First-principles data

formula, symmetry, case, method, result
KYS2, "R-3m, rhombohedral", "+2% biaxial strain parallel to (11-20), zero out-of-plane strain", PBEsol, elastic strain energy 6.636 meV/atom; ⟨σ∥⟩ (tension positive) 2.025 GPa
CaPdAg4, "F-43m, cubic", "biaxial ε∥ = -1%, (111) plane", SevenNet-l3i5 (machine-learned potential), elastic strain energy 1.500 meV/atom; ⟨σ∥⟩ (tension positive) -1.244 GPa
HgTe (mercuric telluride), "P4_2/mnm, tetragonal", "biaxial ε∥ = +1%, (001) plane", r2SCAN, elastic strain energy 1.131 meV/atom; ⟨σ∥⟩ (tension positive) 0.483 GPa
germanium-III, -, "biaxial ε∥ = +3%, (001) plane", LDA, elastic strain energy 17.04 meV/atom; ⟨σ∥⟩ (tension positive) 4.391 GPa
MgAg2Al2, "C2/m, monoclinic", "biaxial ε∥ = +2.4%, (001) plane", PET-MAD-S 1.6 (machine-learned potential), elastic strain energy 8.522 meV/atom; ⟨σ∥⟩ (tension positive) 3.249 GPa
Hf2AlSi2, "Immm, orthorhombic", "biaxial ε∥ = +0.8%, (010) plane", PET-MAD-S 1.6 (machine-learned potential), elastic strain energy 1.750 meV/atom; ⟨σ∥⟩ (tension positive) 2.087 GPa
Pb4S2SeTe, P4mm, +3% uniaxial strain along [100], r2SCAN+SOC, elastic strain energy 4.191 meV/atom; σ_uniaxial (tensile > 0) 1.420 GPa
RhAl3S6, "R-3, rhombohedral", -0.8% axial strain in the [0001] direction, r2SCAN+SOC, elastic strain energy 0.386 meV/atom; σ_uniaxial (tensile > 0) -0.878 GPa
CuAu-ordered CuInS2, P-4m2, +3% biaxial strain in the (100) plane, BEEF-vdW, elastic strain energy 12.95 meV/atom; ⟨σ∥⟩ (tension positive) 3.103 GPa
delafossite CuAlO2, R-3m, -0.8% uniaxial strain along [11-20], PET-OMat-S (machine-learned potential), elastic strain energy 0.531 meV/atom; σ_uniaxial (tensile > 0) -2.105 GPa
SiP, P-3m1, -1% biaxial strain in the (0001) plane, LDA, elastic strain energy 2.241 meV/atom; ⟨σ∥⟩ (tension positive) -1.855 GPa
Sn4TiS4Se6, P3m1, +1.5% biaxial strain in the (0001) plane, vdW-DF3-opt1, elastic strain energy 3.984 meV/atom; ⟨σ∥⟩ (tension positive) 1.815 GPa